{"formula": "bare W(110)", "case": "ordered monolayer of the thiol C11H24S (R-SH → RS* + ½ H2, R = undecyl), 4.04 molecules per nm², 2 per cell", "xc": "rev-vdW-DF2", "remark": "this kind of calculation missed its lab check; such tilts were far too large", "average tilt of the tails away from the perpendicular to the surface [degrees]": 43.5}
{"formula": "bare Cu2O(111) surface", "case": "ordered monolayer of the phosphonic acid C6H7O3P (R-PO(OH)2 → RPO3H* + H*, R = phenyl, H* on a surface anion), areal density 4.84 nm⁻², 3-molecule supercell", "xc": "rev-vdW-DF2", "remark": "this kind of calculation missed its lab check; such tilts were far too large; a non-stoichiometric surface may be more stable; not every molecule is bonded to the surface; protons moved, so the layer isn't quite the equation's product; includes a rearrangement of the surface", "average tilt of the tails away from the perpendicular to the surface [degrees]": 14.7}
{"formula": "bare monoclinic HfO2(-111)", "case": "ordered monolayer of the thiol C12H10S (R-SH → RS* + H*, R = biphenyl-4-yl, H* on a surface anion), 4.58 molecules per nm², 2 per cell", "xc": "rev-vdW-DF2", "remark": "this kind of calculation missed its lab check; such tilts were far too large; protons moved, so the layer isn't quite the equation's product", "average tilt of the tails away from the perpendicular to the surface [degrees]": 19}
{"formula": "bare TiN(100) surface", "case": "ordered monolayer of the phosphonic acid C4H11O3P (R-PO(OH)2 → RPO3H* + ½ H2, R = butyl), areal density 3.2 nm⁻², 2-molecule supercell", "xc": "rev-vdW-DF2", "remark": "this kind of calculation missed its lab check; such tilts were far too large", "average tilt of the tails away from the perpendicular to the surface [degrees]": 66}
{"formula": "clean molybdenum (110) surface", "case": "ordered monolayer of the phosphonic acid C6H7O3P (R-PO(OH)2 → RPO3* + H2, R = phenyl), areal density 4.09 nm⁻², 2-molecule supercell", "xc": "rev-vdW-DF2", "remark": "this kind of calculation missed its lab check; such tilts were far too large", "average tilt of the tails away from the perpendicular to the surface [degrees]": 5.5}
{"formula": "clean (0001) facet of α-phase Al2O3", "case": "ordered monolayer of the phosphonic acid C6H7O3P (R-PO(OH)2 → RPO3H* + H*, R = phenyl, H* on a surface anion), areal density 3.41 nm⁻², 2-molecule supercell", "xc": "rev-vdW-DF2", "remark": "this kind of calculation missed its lab check; such tilts were far too large; protons moved, so the layer isn't quite the equation's product; includes a rearrangement of the surface", "average tilt of the tails away from the perpendicular to the surface [degrees]": 18}
{"formula": "hydroxylated α-quartz SiO2(0001) (9.7 geminal silanols/nm²)", "case": "ordered monolayer of the aminosilane C16H21NSi (O-H* + R-SiMe2(NMe2) → O-SiMe2R* + HNMe2, R = biphenyl-4-yl), areal density 3.25 nm⁻², 2-molecule supercell", "xc": "rev-vdW-DF2", "remark": "this kind of calculation missed its lab check; such tilts were far too large", "average tilt of the tails away from the perpendicular to the surface [degrees]": 38}
{"formula": "clean anatase TiO2(101) surface", "case": "ordered monolayer of the thiol C12H23F3S (R-SH → RS* + H*, R = 12,12,12-trifluorododecyl, H* on a surface anion), areal density 3.45 nm⁻², 2-molecule supercell", "xc": "rev-vdW-DF2", "remark": "this kind of calculation missed its lab check; such tilts were far too large; protons moved, so the layer isn't quite the equation's product", "average tilt of the tails away from the perpendicular to the surface [degrees]": 49.5}
{"formula": "clean copper (100) surface", "case": "ordered monolayer of the alkyne C10H18 (R-C≡CH → RCC* + ½ H2, R = octyl), areal density 4.51 nm⁻², 2-molecule supercell", "xc": "rev-vdW-DF2", "remark": "this kind of calculation missed its lab check; such tilts were far too large", "average tilt of the tails away from the perpendicular to the surface [degrees]": 38}
{"formula": "clean ruthenium (0001) surface", "case": "ordered monolayer of the carboxylic acid C7H6O2 (R-COOH → RCOO* + ½ H2, R = phenyl), areal density 3.97 nm⁻², 2-molecule supercell", "xc": "rev-vdW-DF2", "remark": "this kind of calculation missed its lab check; such tilts were far too large", "average tilt of the tails away from the perpendicular to the surface [degrees]": 18.5}
{"formula": "clean gold (111) surface", "case": "ordered monolayer of the alkyne C20H38 (R-C≡CH → RCC* + ½ H2, R = octadecyl), areal density 5.49 nm⁻², 2-molecule supercell", "xc": "rev-vdW-DF2", "remark": "this kind of calculation missed its lab check; such tilts were far too large; without the herringbone reconstruction", "average tilt of the tails away from the perpendicular to the surface [degrees]": 19.5}
{"formula": "Si(100)-(2×1), with one H on each dimer atom", "case": "ordered monolayer of the alkene C13H24 (Si-H* + R-CH=CH2 → Si-CH2CH2R*, R = undec-10-enyl), 3.38 molecules per nm², 2 per cell", "xc": "rev-vdW-DF2", "remark": "this kind of calculation missed its lab check; such tilts were far too large", "average tilt of the tails away from the perpendicular to the surface [degrees]": 57}